Simulation summary

Crystal  Method  Remark  Result
H_O defect, a single H in place of O, in a-InGaZnO4  DFT-r2SCAN  a learned potential made the glass; not checked against measurements; leaves out levels buried in the valence band; some of its traps are shallow in r2SCAN, and may ionise in a larger cell  standard deviation over sites of the filled Kohn-Sham defect level (charge -1) 0.32 eV
H_i in a-In-Ga-Zn-O (In:Ga:Zn = 2:3:1)  DFT-HSE06  a learned potential made the glass; not checked against measurements; leaves out levels buried in the valence band; some of its traps are shallow in r2SCAN, and may ionise in a larger cell  standard deviation over sites of the filled Kohn-Sham defect level (charge -1, as a hydroxyl beside two trapped electrons) 0.56 eV